| compound | space group | system | method | remark | result | expt. |
|---|---|---|---|---|---|---|
| C15 ScNi2 | - | biaxial ε_∥ = -1%, (001) plane | PBE | - | density of states within about 0.2 eV of the Fermi energy 0.765 states/eV per atom; strain-induced change in total energy 1.749 meV atom⁻¹; mean in-plane stress (negative in compression) -2.051 GPa | - |
| monoclinic TaNb3VN5 | #8 | biaxial ε_∥ = -1.2%, (001) plane | r2SCAN | - | density of states within about 0.2 eV of the Fermi energy 0.096 states/eV per atom; strain-induced change in total energy 7.066 meV atom⁻¹; mean in-plane stress (negative in compression) -8.913 GPa | - |
| cubic technetium mononitride (TcN) | #225 | - | PBE | - | density of states within about 0.2 eV of the Fermi energy 1.056 states/eV per atom; average Fermi velocity 4.039 10⁵ m/s; relative energy E_rel vs. the NiAs-type polymorph 419.5 meV atom⁻¹ | - |
| trigonal Ti2W3CN4 | #156 | (0001) in-plane biaxial strain of -1.5%, no out-of-plane cell relaxation | PBEsol | - | density of states within about 0.2 eV of the Fermi energy 0.373 states/eV per atom; strain-induced change in total energy 12.76 meV atom⁻¹; mean in-plane stress (negative in compression) -13.89 GPa | - |
| rhombohedral SrAg4As2 | #166 | - | PBE | - | density of states within about 0.2 eV of the Fermi energy 0.102 states/eV per atom | - |
| tetragonal ZrSnTe4 | #115 | - | PBE | - | density of states within about 0.2 eV of the Fermi energy 0.564 states/eV per atom | - |
| hexagonal CeCuSn | #186 | - | PBEsol | doubtful | density of states within about 0.2 eV of the Fermi energy 2.063 states/eV per atom | - |
| tetragonal TiNbO4 | #115 | under 6 GPa pressure | optB88-vdW | - | density of states within about 0.2 eV of the Fermi energy 0.717 states/eV per atom; spin polarization near E_F 84.04 %; largest single-site spin moment (m_max) 0.473 Bohr magnetons | - |
| beta-tin Si | I41/amd | - | GFN1-xTB (tight binding) | - | density of states within about 0.2 eV of the Fermi energy 0.537 states/eV per atom; average Fermi velocity 8.022 10⁵ m/s; G_Hill 67.71 GPa; isotropic Young's modulus in the Voigt–Reuss–Hill (VRH) scheme 170.9 GPa; energy difference ΔE with respect to the R-3 phase 219.3 meV atom⁻¹ | Si (Fd-3m): shear modulus 64.1 GPa; Si (diamond, Fd-3m): Young's modulus 160 GPa |
| tetragonal KLaCr2O6 | #123 | under 4 GPa pressure | PBE | - | density of states within about 0.2 eV of the Fermi energy 0.486 states/eV per atom; spin polarization near E_F 99.78 %; largest single-site spin moment (m_max) 1.548 Bohr magnetons | - |
| tetragonal KFe2As2 | #139 | ε = +1% along [100], all other strain components zero | PBEsol | - | density of states within about 0.2 eV of the Fermi energy 0.861 states/eV per atom; spin polarization near E_F -65.61 %; largest single-site spin moment (m_max) 0.787 Bohr magnetons; strain-induced change in total energy 0.422 meV atom⁻¹; uniaxial normal stress (compression negative) 0.796 GPa | - |
| Ta2W3Mo | Cmm2 | - | PBEsol | - | density of states within about 0.2 eV of the Fermi energy 0.501 states/eV per atom | - |
| L12 La3In | - | - | PBE | - | density of states within about 0.2 eV of the Fermi energy 1.470 states/eV per atom | - |
| orthorhombic HfNb3N4 | #25 | - | LDA | - | density of states within about 0.2 eV of the Fermi energy 0.354 states/eV per atom | - |
| HfTaTiO6 | Imm2 | - | r2SCAN+rVV10 | doubtful: the run may have ended in a false, metastable or unconverged electronic or spin state | density of states within about 0.2 eV of the Fermi energy 0.507 states/eV per atom | - |
| orthorhombic PtPdCl8 | #44 | - | SCAN | - | density of states within about 0.2 eV of the Fermi energy 0.476 states/eV per atom | - |
| trigonal Si3CSn2 | #156 | - | LDA | - | density of states within about 0.2 eV of the Fermi energy 0.143 states/eV per atom; G_Hill 48.55 GPa; isotropic Young's modulus in the Voigt–Reuss–Hill (VRH) scheme 122.5 GPa; elastic stiffness coefficient c11 146.1 GPa; elastic stiffness coefficient c12 53.23 GPa; elastic stiffness coefficient c13 43.47 GPa | - |
| monoclinic HfWMo2N4 | #10 | under 4 GPa pressure | revPBE | - | density of states within about 0.2 eV of the Fermi energy 0.451 states/eV per atom | - |
| rhombohedral AuGaTe2 | #166 | under 2 GPa pressure | PBE | - | density of states within about 0.2 eV of the Fermi energy 0.501 states/eV per atom; average Fermi velocity 8.435 10⁵ m/s | - |
| Pb2TiMoO6 | Fm-3m | - | PBE | - | density of states within about 0.2 eV of the Fermi energy 0.391 states/eV per atom | - |
| orthorhombic MnCoB4 | #25 | (001) in-plane biaxial strain of +2.4%, no out-of-plane cell relaxation | PBE | - | density of states within about 0.2 eV of the Fermi energy 0.272 states/eV per atom | - |
| rhombohedral Li2ReMoO6 | #148 | - | rSCAN | - | density of states within about 0.2 eV of the Fermi energy 0.442 states/eV per atom | - |
| Zr3NbN4 | Cmmm | +1.12% shear strain between [001] and [010] | r2SCAN | - | density of states within about 0.2 eV of the Fermi energy 0.366 states/eV per atom | - |
| monoclinic BaZrAl4Ge4 | #10 | biaxial ε_∥ = -1%, (001) plane | PBE | - | density of states within about 0.2 eV of the Fermi energy 0.411 states/eV per atom; mean in-plane stress (negative in compression) -0.877 GPa | - |
| niobium tin carbide MAX phase | - | - | PBEsol | - | density of states within about 0.2 eV of the Fermi energy 0.437 states/eV per atom; G_Hill 91.74 GPa; isotropic Young's modulus in the Voigt–Reuss–Hill (VRH) scheme 234.7 GPa; elastic stiffness coefficient c11 282.5 GPa; elastic stiffness coefficient c12 103.2 GPa; elastic stiffness coefficient c13 136.4 GPa | Young's modulus 216 GPa (211 MAX phase) |
| rhombohedral Hg2PBr | #160 | - | optB88-vdW | - | density of states within about 0.2 eV of the Fermi energy 0.134 states/eV per atom | - |
| Zr2Ti3N5 | I4/mmm | +1.5% biaxial strain in the (001) plane, other dimensions held | r2SCAN | - | density of states within about 0.2 eV of the Fermi energy 0.429 states/eV per atom | - |
| Li2CdPb | Fm-3m | - | PBEsol | - | density of states within about 0.2 eV of the Fermi energy 0.323 states/eV per atom; average Fermi velocity 10.55 10⁵ m/s | - |
| TiTaS4 | P-6m2 | - | PBE+rVV10L | - | density of states within about 0.2 eV of the Fermi energy 0.535 states/eV per atom | - |
| PdIrSi | P-62m | - | LDA | - | density of states within about 0.2 eV of the Fermi energy 0.623 states/eV per atom | - |
| hexagonal MoReS2Te2 | #187 | - | PBE+D3(BJ) | - | density of states within about 0.2 eV of the Fermi energy 0.358 states/eV per atom | - |
| Cr3NiBi4 | P-3m1 | on the lattice of Cr3NiSb4 | PBEsol | - | density of states within about 0.2 eV of the Fermi energy 0.711 states/eV per atom; spin polarization near E_F -4.03 %; largest single-site spin moment (m_max) 2.764 Bohr magnetons | - |